{"formula": "cubic carbon (C)", "sg": "No. 227", "case": "substitutional gold atom (AuC), charge -2, spin 1/2, about Cs symmetry, nucleus: C with 3 C at 1.48 to 1.49 Å and 1 Au at 1.92 Å, with the most spin", "xc": "PBEsol on HSE06 geometries", "isotropic ¹³C hyperfine coupling constant [MHz]": 32.6, "¹³C anisotropic hyperfine parameter b (A∥ = a + 2b) [MHz]": 35.0, "integrated spin magnetization in the atom's Voronoi volume [electrons]": 0.278}
{"formula": "3C-silicon carbide", "sg": "No. 216", "case": "platinum substituting for silicon (PtSi), 3C polytype, charge -1, spin 3/2, about Td symmetry, nucleus: C with 3 Si at 1.85 Å and 1 Pt at 2.07 Å, 2.07 Å from the atom with the most spin, mean of 4 alike", "xc": "r2SCAN on HSE06 geometries", "remark": "in a test radical the isotropic part was over 25% off the all-electron value", "isotropic ¹³C hyperfine coupling constant [MHz]": 11.5, "¹³C anisotropic hyperfine parameter b (A∥ = a + 2b) [MHz]": 6.55}